DFT results

* bare MgO(100) surface, surface Mg atom (bonded to 3 O, and to C of the adsorbate; 0.5 Å above the adsorbate-free surface's top heavy atom) beside the adsorbed product of the step AlMe3 → AlMe2* + Me*, surface coverage 0.71 nm⁻²: PBEsol ΔSCF on r2SCAN+rVV10 geometries (remark: its lab check passed, but had no case like this; the product may have lower forms) core-level Mg 2p3/2 binding-energy shift (relative to the substrate's own line) -0.10 eV